First-principles data

formula	case	method	remark	thermochemical threshold at 0 K [eV]
the gas-phase dissociative electron attachment e⁻ + CHCl2I → CHCl2 + I⁻	-	CCSD(T)//ωB97X-D3(BJ)	not checked against measurements	-1.08
the gas-phase dissociative ionization e⁻ + AlMe(OSiH3) → Al(OSiH3)⁺ + CH3 + 2 e⁻	-	PBE0-D3(BJ)//ωB97X-D3(BJ)	not checked against measurements	10.30
gas-phase dissociative electron attachment e⁻ + TeH(SiMe3) → Te(SiMe3) + H⁻	-	B2GP-PLYP-D3(BJ)//ωB97X-D3(BJ)	not checked against measurements	2.14
gas-phase dissociative ionization e⁻ + GaMe(OH) → Ga(OH) + CH3⁺ + 2 e⁻	-	ωB97M-V//ωB97X-D3(BJ)	not checked against measurements	10.59
gas-phase dissociative ionization e⁻ + Ru(EtCp)Et(CO) → RuEt(CO) + EtCp⁺ + 2 e⁻	-	B2GP-PLYP-D3(BJ)//ωB97X-D3(BJ)	not checked against measurements; a ground state's spin is unsure	12.27
gas-phase dissociative ionization e⁻ + Se(NMe2)2 → Se(NMe2) + NMe2⁺ + 2 e⁻	-	r2SCAN-D4//ωB97X-D3(BJ)	not checked against measurements; a ground state's spin is unsure; the ion is taken intact, though it has a lower isomer	10.15
formation of the InBr⁺/O⁻ ion pair in electron collisions with free InOBr molecules	-	PBE0-D3(BJ)//ωB97X-D3(BJ)	not checked against measurements	9.89
the gas-phase dissociative electron attachment e⁻ + YCl3(OH2) → YCl2(OH2) + Cl⁻	-	B2GP-PLYP-D3(BJ)//ωB97X-D3(BJ)	not checked against measurements	2.10
ClO + O⁻ channel of DEA to gaseous ClO2	-	ωB97M-V//ωB97X-D3(BJ)	not checked against measurements	0.95
gas-phase ion-pair formation e⁻ + SnMe(OMe)2 → SnMe(OMe)⁻ + OCH3⁺ (rearranged) + e⁻	-	B2GP-PLYP-D3(BJ)//ωB97X-D3(BJ)	not checked against measurements	8.34
appearance of H⁺ from gaseous RhH(PF3)4 under electron impact (co-products: Rh(PF3)4 + 2 e⁻)	-	B2GP-PLYP-D3(BJ)//ωB97X-D3(BJ)	not checked against measurements	16.78
the gas-phase dissociative electron attachment e⁻ + GeH3(OH) → GeH2(OH)⁻ + H	-	ωB97M-V//ωB97X-D3(BJ)	not checked against measurements	1.76
gas-phase dissociative ionization e⁻ + SiF3(OiPr) → SiF2(OiPr) + F⁺ + 2 e⁻	-	PBE0-D3(BJ)//ωB97X-D3(BJ)	not checked against measurements	24.20
gas-phase dissociative electron attachment e⁻ + GeH2(SMe2) → GeH(SMe2)⁻ (as loosely held pieces) + H	-	ωB97M-V//ωB97X-D3(BJ)	not checked against measurements	2.50
gas-phase dissociative ionization e⁻ + Si(NMe2)(OMe)3 → Si(NMe2)(OMe)2 + OCH3⁺ (rearranged) + 2 e⁻	-	ωB97M-V//ωB97X-D3(BJ)	not checked against measurements	12.46
gas-phase electron-impact dissociative ionization V(NH2)3 + e⁻ → NH2⁺ + V(NH2)2 + 2e⁻	-	CCSD(T)//ωB97X-D3(BJ)	not checked against measurements	14.70
gas-phase DEA channel WCl(OH) + e⁻ → WCl + OH⁻	-	CCSD(T)//ωB97X-D3(BJ)	not checked against measurements; a ground state's spin is unsure	3.33
electron-induced dipolar dissociation of gaseous In(SH)3 into In(SH)2⁺ and SH⁻	-	r2SCAN-D4//ωB97X-D3(BJ)	not checked against measurements	8.00
the gas-phase dissociative electron attachment e⁻ + SnMe3(OMe) → SnMe2(OMe) + CH3⁻	-	B2GP-PLYP-D3(BJ)//ωB97X-D3(BJ)	not checked against measurements	2.92
gas-phase dissociative ionization e⁻ + SiH2(OiPr) → SiH(OiPr)⁺ + H + 2 e⁻	-	r2SCAN-D4//ωB97X-D3(BJ)	not checked against measurements	10.45
gas-phase dissociative electron attachment e⁻ + ZnHMe → ZnMe⁻ + H	-	CCSD(T)//ωB97X-D3(BJ)	not checked against measurements	2.55
the gas-phase dissociative ionization e⁻ + BaCl → Ba⁺ + Cl + 2 e⁻	-	r2SCAN-D4//ωB97X-D3(BJ)	not checked against measurements	9.96
dissociative electron attachment to gas-phase IrF3(OH) producing IrF3⁻ and OH	-	ωB97M-V//ωB97X-D3(BJ)	not checked against measurements; a ground state's spin is unsure	0.19
the gas-phase dissociative ionization e⁻ + AsH(NHMe)2 → As(NHMe)2⁺ + H + 2 e⁻	-	ωB97M-V//ωB97X-D3(BJ)	not checked against measurements	8.79
gas-phase dissociative electron attachment e⁻ + SnCl2(PMe3) → SnCl2⁻ + PMe3	-	B2GP-PLYP-D3(BJ)//ωB97X-D3(BJ)	not checked against measurements	-0.36
electron-impact cracking of SO(OH)2 gas to S(OH)2⁺ + O + 2e⁻	parent molecule: sulfurous acid	PBE0-D3(BJ)//ωB97X-D3(BJ)	not checked against measurements	13.61
gas-phase dissociative ionization e⁻ + InMe3(thf) → InMe2(thf) + CH3⁺ + 2 e⁻	thf: tetrahydrofuran	B2GP-PLYP-D3(BJ)//ωB97X-D3(BJ)	not checked against measurements	12.56
gas-phase ion-pair formation e⁻ + SiCpCl2 → SiCl2⁻ + Cp⁺ + e⁻	-	PBE0-D3(BJ)//ωB97X-D3(BJ)	not checked against measurements	8.35
the gas-phase dissociative electron attachment e⁻ + NEtMe2 → CH3N(CH2)CH2CH3⁻ + H	parent molecule: ethyldimethylamine	r2SCAN-D4//ωB97X-D3(BJ)	not checked against measurements	4.10
the gas-phase dissociative electron attachment e⁻ + RhCl(NH2) → RhCl + NH2⁻	-	ωB97M-V//ωB97X-D3(BJ)	not checked against measurements; a ground state's spin is unsure	1.70
the gas-phase dissociative ionization e⁻ + IrO(OH) → Ir(OH)⁺ + O + 2 e⁻	-	CCSD(T)//ωB97X-D3(BJ)	not checked against measurements; a large triples correction	14.82
gas-phase dissociative electron attachment e⁻ + InH2Et → InHEt⁻ + H	-	PBE0-D3(BJ)//ωB97X-D3(BJ)	not checked against measurements	1.65